Simulation summary

Within r2SCAN+rVV10, the reaction Si-CH3 + H2 → Si-H + CH4 of one molecule with one Si-CH3 bond in amorphous SiC:H with a hydrogen content of 42 at.% (simulation cell Si₄₀C₄₄H₆₀) (at one 1.88 Å bond picked as typical, with the attacked Si bonded to 4 C, and the leaving C to 3 H and 1 Si at angles of 106°, 108° and 120° to the bond) (remark: the glass is a bond-switching model; other bonds change too) is found to have a ZPE correction to the TS energy (relative to the gas-phase molecule and the empty glass) of 0.11 eV. Within r2SCAN+rVV10, the reaction Si-H + HF → Si-F + H2 of one molecule with one Si-H bond in amorphous SiCN:H dielectric whose H atomic fraction is 21% (represented by Si₄₆N₃₂C₂₆H₂₈) (at one 1.47 Å bond picked for a low transition state, with the attacked Si bonded to 1 H, 2 N and 1 C, and the leaving H to 1 Si) (remark: the glass is a bond-switching model; other bonds change too; this glass's gap and easiest reactions may be those of defects; the highest of 3 saddles; the H passes by way of another atom; a higher saddle may lie on the way) is found to have a ZPE correction to the TS energy (relative to the gas-phase molecule and the empty glass) of -0.02 eV. Within r2SCAN+rVV10, the reaction Ta-O + HF → Ta-F + H-O of one molecule with one Ta-O bond in amorphous Ta₂O₅ network (at one 2.01 Å bond picked for a low transition state, with the attacked Ta bonded to 5 O, and the leaving O to 3 Ta at angles of 100° and 141° to the bond) (remark: a learned potential made the glass; the attacked bond doesn't fully break) is found to have a ZPE correction to the TS energy (relative to the gas-phase molecule and the empty glass) of 0.00 eV and a zero-point contribution to the energy of reaction (referenced to the isolated molecule and pristine glass) of 0.12 eV. The reaction B-N + NH3 → B-NH2 + H-N of one molecule with one B-N bond in sp²-bonded amorphous phase of BN (at one 1.51 Å bond picked for a low transition state and for a low product, with the attacked B bonded to 3 N, and the leaving N to 3 B at angles of 105° and 135° to the bond) was studied in r2SCAN+rVV10 (remark: the glass is a bond-switching model; the highest of 2 saddles), where its ZPE correction to the TS energy (relative to the gas-phase molecule and the empty glass) equals 0.05 eV. Within r2SCAN+rVV10, the reaction B-O + HF → B-F + H-O of one molecule with one B-O bond in BPSG with an atomic ratio B:P:Si = 3:2:14 (modeled as Si₂₈B₆P₄O₇₅) (at one 1.36 Å bond picked as typical, with the attacked B bonded to 3 O, and the leaving O to 1 B and 1 Si at an angle of 124° to the bond) (remark: the glass is a bond-switching model; the attacked bond doesn't fully break) is found to have a ZPE correction to the TS energy (relative to the gas-phase molecule and the empty glass) of -0.01 eV and a zero-point contribution to the energy of reaction (referenced to the isolated molecule and pristine glass) of 0.09 eV. The ligand transfer F* + NbCl5 → Cl* + NbFCl4, which hands Cl to a top Zn atom (originally bonded to 4 F and 1 O) on fluorinated wurtzite ZnO(10-10), with 11.9 F per nm² (1.34 nm² cell) was studied in r2SCAN+rVV10 (remark: the surface is metastable, as it has a lower form), where its ΔZPE of the transition state relative to the separated reactants equals 0.02 eV and its zero-point correction to ΔE_r, non-interacting reactants to non-interacting products equals 0.00 eV. Within r2SCAN+rVV10, the etch step (*Si)3SiF + FNO(g) → (*Si)2SiF2 + *Si(NO) (FNO breaking the Si-Si back bond) on Si(111), with one F on each top Si atom (1.15 nm² cell) (remark: a structure isn't fully relaxed) is found to have a ΔZPE of the transition state relative to the separated reactants of 0.00 eV. The reaction O-Hf(C5H5)(NMe2)2* + O3 → O-Hf(C5H5)(NMe2)(NMeCH2-OOOH)* (oxidant's insertion; following O-H* + HfCp(NMe2)3 → O-Hf(C5H5)(NMe2)2* + HNMe2; the grafted Hf is bonded to one O of the surface) on OH-terminated α-cristobalite SiO₂(101), 4.9 single SiOH/nm² (1.63 nm² cell) was studied in r2SCAN+rVV10, where its ZPE(TS) − ZPE(separated reactants) equals -0.03 eV and its change in zero-point energy from the separated reactants to the product equals 0.15 eV. The reaction Si-H + NH3 → Si-NH2 + H2 of one molecule with one Si-H bond in amorphous SiCN:H dielectric whose H atomic fraction is 39% (represented by Si₃₆N₂₂C₂₈H₅₄) (at one 1.5 Å bond picked for a low transition state, with the attacked Si bonded to 2 H, 1 N and 1 C, and the leaving H to 1 Si) was studied in r2SCAN+rVV10 (remark: the glass is a bond-switching model; the highest of 2 saddles), where its ZPE correction to the TS energy (relative to the gas-phase molecule and the empty glass) equals 0.05 eV. The reaction B-N + NH3 → B-NH2 + H-N of one molecule with one B-N bond in non-crystalline SiBCN with 8 atom % H (represented by Si₂₈B₂₄N₅₄C₈H₁₀) (at one 1.45 Å bond picked as typical, with the attacked B bonded to 2 N and 1 C, and the leaving N to 1 B and 2 Si at angles of 104° and 116° to the bond) was studied in r2SCAN+rVV10 (remark: the glass is a bond-switching model; this glass's gap and easiest reactions may be those of defects; the attacked bond doesn't fully break), where its ZPE correction to the TS energy (relative to the gas-phase molecule and the empty glass) equals -0.02 eV. Within r2SCAN+rVV10, the reaction Si-O + HBr → Si-Br + H-O of one molecule with one Si-O bond in phosphosilicate glass with one P to eight Si (modelled as Si32P4O74) (at one 1.61 Å bond picked as typical, with the attacked Si bonded to 4 O, and the leaving O to 2 Si at an angle of 162° to the bond) (remark: the glass is a bond-switching model; the attacked bond doesn't fully break) is found to have a ZPE correction to the TS energy (relative to the gas-phase molecule and the empty glass) of 0.12 eV and a zero-point contribution to the energy of reaction (referenced to the isolated molecule and pristine glass) of 0.14 eV. Within r2SCAN+rVV10, the reaction Si-O + H2O → Si-OH + H-O of one molecule with one Si-O bond in amorphous Si₂N₂O network (at one 1.64 Å bond picked as typical, with the attacked Si bonded to 1 O and 3 N, and the leaving O to 2 Si at an angle of 114° to the bond) (remark: a learned potential made the glass; the attacked bond doesn't fully break) is found to have a ZPE correction to the TS energy (relative to the gas-phase molecule and the empty glass) of 0.04 eV.